| formula | case | theory | remark | result |
|---|---|---|---|---|
| Al(CH3)3(ads) on Rh(111) with an initial acetylacetonate coverage of 1.3 per nm² | 1.57 nm² cell, acac: acetylacetonate | RPBE//rev-vdW-DF2 | the same calculation in rev-vdW-DF2 missed its lab check on clean surfaces | adsorption energy (negative if bound) -0.60 eV |
| Al(CH3)3* on hfac-precovered Ru(0001) (1.3 hfac/nm²) | 1.59 nm² cell, hfac: hexafluoroacetylacetonate | RPBE//rev-vdW-DF2 | the same calculation in rev-vdW-DF2 missed its lab check on clean surfaces; an adsorbed state may be short-lived | adsorption energy (negative if bound) -0.24 eV |
| SiH4 adsorbed on Mo(110) precovered with 2.3 (Cp) per nm² | 1.75 nm² cell | r²SCAN+rVV10//rev-vdW-DF2 | the same calculation in rev-vdW-DF2 missed its lab check on clean surfaces; an adsorbed state may be short-lived; it may split as it lands | adsorption energy (negative if bound) -2.85 eV |
| atomic N adsorbed on GaN(0001), with H on three in four of the top Ga atoms | coverage of 0.95 × 10¹⁴ cm⁻² | r²SCAN+rVV10 | not checked against measurements; the slab has an unscreened polarization field; at best metastable, as a reacted form is lower in r2SCAN+rVV10; a bond of the surface opens | adsorption energy (negative if bound) -1.43 eV; adsorption energy (against half a free N2 molecule) 3.37 eV |
| Al(CH3)2Cl adsorbed on Al-terminated θ-CuAl2(001) precovered with 2.2 Me-amd per nm² | 1.83 nm² cell, Me-amd: N,N'-dimethylacetamidinate | rev-vdW-DF2 | this method missed its lab check on clean surfaces; the layer rearranges into a lower form than its reference | adsorption energy (negative if bound) -1.52 eV |
| BH2OC(CH3)(CHC(CH3)(O))/Ir(100) | - | r²SCAN+rVV10//rev-vdW-DF2 | the same calculation in rev-vdW-DF2 missed its lab check; a bond is so stretched that an adsorbate may be little more than its pieces; a lower, chelated state may have been missed; some starts fell apart, so it may be short-lived | adsorption energy (negative if bound) -2.93 eV; formation energy (against BH3(g), H2O(g), CH4(g) and H2(g)) 1.32 eV |